ZnPtLa (Pnma, No. 62) was studied in r²SCAN, where its color coordinate L* equals 76, its CIELAB a* equals -1, its colour coordinate b* equals 8 and its C*ab equals 8.
Within r²SCAN, Al3Pt2MgLa2 (Cm, No. 8) is found to have a color coordinate L* of 80, a CIELAB a* of 0.00, a colour coordinate b* of 3 and a C*ab of 3.
Within r²SCAN, In3CoSc4 (P4/mmm, No. 123) is found to have a color coordinate L* of 75, a CIELAB a* of -1, a colour coordinate b* of -2 and a C*ab of 2.
La3Ag2Au (P4/mmm) was studied in r²SCAN, where its color coordinate L* equals 80, its CIELAB a* equals -11, its colour coordinate b* equals 10 and its C*ab equals 15.